compound & system & method & remark & +1/0 CTL referenced to the VBM of amorphous In3GaZn2O8 [eV] & -1/-2 CTL referenced to the VBM of amorphous In3GaZn2O8 [eV] \\
\hline
interstitial O atom in the vicinity of the a-Al2O3/a-In3GaZn2O8 interface & 7.3 Å inside amorphous In3GaZn2O8 from interface 2, 1×In + 1×O + 1×Zn bonding in charge state +2, 2×In + 2×Zn in charge state -2 & HISS & one site in one model; a metastable level in HSE06; the same calculation in HSE06 missed its lab check & 1.55 & 1.98 \\